crystal & space group & case & functional & remark & result & experiment \\
\hline
MoHf4N4 & I4/m, #87 & - & r2SCAN, for the best-conducting or the mean polarisation & above a zero of ε1 at 0.39 eV that is too damped to count & energy of the lowest plasmon for the best-conducting or the mean polarisation 19.68 eV & - \\
GdRu3B2 & P6/mmm & (30-31) surface & r2SCAN & - & surface energy 2.3 J/m² & - \\
Sc2SnO5 & Amm2 & - & r2SCAN & without LO-TO splitting & top optical phonon 751 cm⁻¹ & - \\
Sb2S3 & Pnma, #62 & - & r2SCAN+rVV10 & - & lattice thermal conductivity in its best direction at 300 K by the Boltzmann equation in r2SCAN 2.65 W/(m K) & - \\
Ga2Ac2Te & R-3m, #166 & - & Boltzmann equation in r2SCAN+D4 & - & share of the lattice thermal conductivity that is tunnelling between modes at 300 K by the Boltzmann equation in r2SCAN 1.00 %; mean width of the phonons, as a share of their frequency, at 300 K by the Boltzmann equation in r2SCAN 0.90 % & - \\
γ-Fe2SiO4 & Fd-3m, #227 & - & HSE06, on the structure from r2SCAN+U, of the electrons alone, at long wavelengths & - & birefringence 0.005; refractive index 1.957 & Fe2SiO4 (fayalite, Pnma): size of the birefringence 0.051 (at 589 nm), refractive index 1.88 (at 589 nm, mean of principal indices) \\
WLu6O12 & R-3, #148 & - & HSE06 & - & calculated band gap 4.5 eV & - \\
Cd2B2O5 & P-1, #2 & - & HSE06 & - & lattice thermal conductivity along a at 300 K by the Boltzmann equation in HSE06 2.69 W/(m K); lattice thermal conductivity along b at 300 K by the Boltzmann equation in HSE06 2.17 W/(m K); lattice thermal conductivity along c at 300 K by the Boltzmann equation in HSE06 2.25 W/(m K); free path beyond which half of the heat is carried at 300 K by the Boltzmann equation in HSE06 19.6 nm; mean lattice thermal conductivity with one isotope of each element at 300 K by the Boltzmann equation in HSE06 2.41 W/(m K); share of the heat-carrying phonons' scattering that is by four-phonon collisions at 300 K by the Boltzmann equation in HSE06 17.6 % & - \\
IrHo6O12 & R-3, #148 & - & Meep, on r2SCAN with the gap of HSE06 & - & wire-grid extinction ratio at 193 nm 14.1 dB; wire-grid transmittance at 193 nm 40 % & - \\
α-PbO2-type MgH2 & - & - & r2SCAN+rVV10 & - & calculated band gap 4.2 eV & - \\
InSbS & C2/m, #12 & - & HSE06 with spin-orbit coupling & - & calculated band gap 1.3 eV & - \\
ordered Mg0.2Zn0.8Se & I-4, #82 & temperature: 300 & r2SCAN & - & lattice thermal conductivity along c at 300 K by the Boltzmann equation in r2SCAN 12.51 W/(m K) & - \\